Calculated properties

## lithium silicide Li3Si (Immm)
PBEsol results
lattice parameter a: 4.334 Å
cell length b: 4.337 Å
unit-cell parameter c: 6.151 Å
volumetric mass density: 1.405 g cm⁻³
mean nearest-neighbour (NN) spacing: 2.657 Å
mean bond length at the Si site for 8-fold coordination: 2.658 Å

## Ca3RhZn3 (P-1)
PBEsol results
lattice parameter a: 4.120 Å
cell length b: 5.735 Å
unit-cell parameter c: 14.61 Å